First-principles data

With r2SCAN ΔSCF on HSE06 geometries, we obtain for a Si atom (bonded to 3 O at 1.64 to 1.65 Å and 1 Si at 2.41 Å; 1.4 Å from the defect's centre; 0.8 Å into the amorphous SiO2 from the interface) at an O vacancy (charge 0; 2.1 Å into the amorphous SiO2 from the interface) in a stack of o-phase Hf0.5Zr0.5O2(100) on an amorphous SiO2 layer (remark: atoms' shifts narrowly missed their lab check; one small model of the interface; the alloy is an ordered stand-in; the frozen core made Si's shifts 12% too large in test molecules) a core-level Si 2p binding-energy shift (relative to the mean line inside the amorphous SiO2 without the defect) of -1.21 eV.
With PBEsol ΔSCF on HSE06 geometries, we obtain for a Si atom (bonded to 4 O at 1.61 to 1.63 Å; 4.9 Å from the defect's centre; 5.0 Å into the amorphous SiO2 from the interface) at a Si dangling bond (backed by three O) (charge 0; spin moment 1 μB; 4.3 Å into the amorphous SiO2 from the interface) in a stack of SiO2/Si0.75Ge0.25(110) stack with the Si0.75Ge0.25 coherently strained to silicon (remark: atoms' shifts narrowly missed their lab check; one small model of the interface; the mean of any spin-split line; the frozen core made Si's shifts 12% too large in test molecules; includes this model's interface dipole) a core-level Si 2p binding-energy shift (relative to the mean line inside the Si0.75Ge0.25 without the defect) of 3.68 eV.